First-principles data

Within r²SCAN, Ba3Au2Al3 (Cmcm) is found to have a width of the hyperbolic frequency range of 0.00 eV and an average interband dielectric loss factor ε″ over the 800–2500 nm band of 30.
Within r²SCAN, Dy2Pd2Cd (P4/mbm) is found to have an average Bader volume per Dy atom of 17.0 Å³, an average Bader volume per Pd atom of 24.3 Å³ and an average Bader volume per Cd atom of 25.5 Å³.
NdRu4B4 (I41/acd) was studied in r²SCAN, where its formation energy from the elements equals -0.49 eV/atom.
LiTlCoF6 (P42nm) was studied in r²SCAN+U, where its number of electrons in occupied 6s states per Tl atom equals 0.6, its occupied Tl 6s band centre relative to the VBM equals -6.61 eV, its number of electrons in occupied 6p states per Tl atom equals 0.5, its occupied Tl 6p band centre relative to the VBM equals -4.57 eV, its number of electrons in occupied 3d states per Co atom equals 7.1 and its occupied Co 3d band centre relative to the VBM equals -2.05 eV.